## IrH(PF$_3$)$_4$* → Ir(PF$_3$)$_4$* + H* on Al/Ir-terminated IrAl(110)
rev-vdW-DF2 results
remark: this method puts whole depositions too far uphill
reaction energy (each species adsorbed separately): -1.20 eV

## hafnium nitride HfN [Fm$\bar{3}$m, #225], substitutional silicon on the nitrogen site ($\mathrm{Si_{N}}$)
r2SCAN meta-GGA results
Bader charge of Si: -1.81 e
magnetic moment of Si: 0.0 μB
relaxation volume: 13.8 Å³
shortest Si-Hf distance: 2.39 Å

## the gas-phase dissociative electron attachment e⁻ + BH(PH3) → B(PH3) + H⁻
ωB97M-V//ωB97X-D3(BJ) results
remark: not checked against measurements; a ground state's spin is unsure
thermochemical threshold energy at 0 K: 3.12 eV

## elementary step CH$_3$NC(CH$_3$)NCH* + * → CH$_3$NC(CH$_3$)NC* + H* on Rh(111)
optB88-vdW//rev-vdW-DF2 results
remark: the same calculation in rev-vdW-DF2 missed its lab check; no saddle, as the path falls straight to the products
energy of the proposed path's top above the adsorbed reactant: 0.60 eV